{"compound": "Sr2MgAg3Al4 intermetallic", "space_group": "P-4m2, #115", "system": "neutral interstitial Ag (Ag_i), periodic cell with 30 atoms", "method": "GGA-PBEsol", "N(E) within ~0.4 eV of EF [states/eV per atom]": 0.500}
{"compound": "La4AgAu3 intermetallic", "space_group": "Pm, #6", "method": "SevenNet-l3i5 (machine-learned potential)", "GH [GPa]": 11.12, "isotropic Young's modulus in the Voigt–Reuss–Hill (VRH) scheme [GPa]": 31.32, "highest zone-center phonon frequency of the computed cell [cm⁻¹]": 108.1, "E_mix (ref. LaAu and LaAg, both Pnma) [meV atom⁻¹]": 5.003, "ν_VRH": 0.408, "polycrystalline longitudinal elastic wave velocity vl [km/s]": 2.792}
{"compound": "zinc nitride ZnN6", "space_group": "P1, #1", "system": "neutral interstitial Ag atom (Ag_i), periodic cell with 28 atoms", "method": "GGA-PBEsol", "remark": "doubtful: it relaxed to a cell whose proportions differ from the given one's by over 8%", "total magnetization of the cell [Bohr magnetons]": 1, "largest local magnetic moment (spin contribution) [Bohr magnetons]": 0.098}
{"compound": "KTl intermetallic", "space_group": "P63/mmc, #194", "method": "PET-OMat-S (machine-learned potential)", "formation energy [eV/atom]": -0.10, "lab value": "KTl (Cmce): formation enthalpy = -13.5 kcal/mol (298 K)"}
{"compound": "La2Ti2O7", "space_group": "C2/m", "method": "vdW-DF2", "remark": "doubtful: it includes the strain energy of another functional's geometry", "formation energy [eV/atom]": -3.70}
{"compound": "CaPd2Sn", "space_group": "Pna21", "system": "(100) surface, 11.2 Å film", "method": "GGA-PBEsol", "WF [eV]": 3.39}
{"compound": "CaZn3Ga", "space_group": "I4mm", "system": "(100) surface, 6.3 Å film", "method": "r2SCAN+rVV10", "N(E) within ~0.2 eV of EF [states/eV per atom]": 0.527}
{"compound": "Ti2MoNi intermetallic", "space_group": "P4/mmm, #123", "system": "(110) surface, t_film = 4.4 Å", "method": "GGA-PBEsol", "WF [eV]": 4.37}
{"compound": "WV2O6", "space_group": "P42/mnm", "system": "Au substituting for W, 1 in 4", "method": "HSEsol", "total magnetization of the cell [Bohr magnetons]": 11, "largest local magnetic moment (spin contribution) [Bohr magnetons]": 1.583}
{"compound": "lead selenide Pb6Se5", "space_group": "C2/m, #12", "method": "MACE-MPA-0 (machine-learned potential)", "mean atomic volume [Å3/atom]": 30.9}
{"compound": "TaSn2Se6", "system": "neutral Se vacancy (next to 3 Sn) in a sheet, 27-atom cell", "method": "HSE", "N(E) within ~0.4 eV of EF [states/eV per atom]": 0.151}
{"compound": "BaCa2Mg2In2 intermetallic", "space_group": "R-3m, #166", "system": "(11-20) surface, t_film = 12.7 Å", "method": "r²SCAN", "average nearest-neighbor distance [Å]": 3.126, "vertical distance between the film's topmost and bottommost nuclei [Å]": 10.68, "minimum interatomic distance [Å]": 2.849}
{"compound": "potassium gold chloride K5AuCl4", "space_group": "C2/m, #12", "system": "(110) surface, t_film = 12.6 Å", "method": "HSE", "EA [eV]": 1.41}
{"compound": "BaGeP2", "space_group": "I-42d", "method": "HSE", "formation energy [eV/atom]": -0.66}
{"compound": "TaNb2Mn3 intermetallic", "space_group": "P4/mmm, #123", "system": "neutral Nb antisite on the Ta site (Nb_Ta), vs. pure elements, 24 atoms/cell", "method": "HSE", "remark": "doubtful: it includes the strain energy of another functional's geometry", "energy of formation [eV]": 0.34}
{"compound": "Pb3 S1 Se2", "space_group": "C2/c, #15", "system": "(010) surface, t_film = 19.2 Å", "method": "DFT-LDA", "EA [eV]": 4.66}
{"compound": "calcium palladium gallium germanide CaPd2GaGe", "space_group": "P4/nmm, #129", "system": "neutral interstitial Ga (Ga_i), periodic cell with 30 atoms", "method": "r2SCAN+SOC", "N(E) within ~0.4 eV of EF [states/eV per atom]": 0.453}
{"compound": "Sr2InSn intermetallic", "space_group": "Fm-3m, #225", "system": "(110) surface, t_film = 11.3 Å", "method": "r²SCAN", "WF [eV]": 3.04}
{"compound": "La4 P3 Sb1 Y2", "space_group": "Amm2, #38", "method": "r²SCAN", "formation energy [eV/atom]": -1.36}
{"compound": "Sr2Pb intermetallic", "space_group": "Pnma, #62", "method": "HISS+SOC", "calculated min. direct gap [eV]": 0.226}
{"compound": "Mo3 S5 Se1", "space_group": "P3m1, #156", "system": "neutral S antisite on the Se site (S_Se), periodic cell with 36 atoms", "method": "r2SCAN+rVV10", "mean outward displacement of first-shell atoms from the defect site [Å]": -0.024, "displacement d_max of the most displaced host atom [Å]": 0.025}
{"compound": "tantalum molybdenum selenide TaMoSe4", "space_group": "Pmma, #51", "method": "r²SCAN", "N(E) within ~0.4 eV of EF [states/eV per atom]": 0.513}
{"compound": "filled skutterudite BaRu4Sb12", "system": "Fe substitutional on Ru (Fe_Ru), 1 out of 8", "method": "r²SCAN", "N(E) within ~0.4 eV of EF [states/eV per atom]": 0.453, "spin polarization near the Fermi level [%]": -5.78, "total magnetization of the cell [Bohr magnetons]": 2.169, "largest local magnetic moment (spin contribution) [Bohr magnetons]": 2.492}
{"compound": "lanthanum ruthenium silicide LaRuSi2", "space_group": "P21/m, #11", "system": "(010) surface, t_film = 6.1 Å", "method": "HSE", "calculated VBM–CBM gap [eV]": 0.00}